1. 4H-silicon carbide, O interstitial defect adjacent to a H interstitial defect, 4H polytype, charge +1, Cs symmetry: r2SCAN bond length H-C (at the defect) 1.089 Å, bond length O-C (at the defect) 1.417 Å, net spin moment 0 μB
2. monoclinic zirconia (P2$_1$/c, #14), H interstitial defect adjacent to C on the O site, charge +1, at a 3-fold site of O, C1 symmetry: HSE06 at r2SCAN's lattice bond length H-C (at the defect) 1.091 Å
3. carbon (Fd$\bar{3}$m, #227), H interstitial defect adjacent to a H interstitial defect, charge 0, C3v symmetry: PBEsol at r2SCAN's lattice bond length H-C (the 2nd shortest at the defect) 1.035 Å, bond length H-C (the shortest at the defect) 1.032 Å